First-principles data

DFT-r2SCAN run on O-site N in amorphous In-Zn mixed oxide ([In]:[Zn] = 2:1), at the oxygen site whose three bonds to indium measured 2.09, 2.09 and 2.12 Å before defect formation (remark: a learned potential made the glass; not checked against measurements, and a related check on crystals missed; a single hole may be bound too weakly; one site in one model; includes a lasting rearrangement of the glass) finished: (0/-) acceptor level below the conduction band = -0.21 eV, acceptor ionization energy (0/-) = 0.99 eV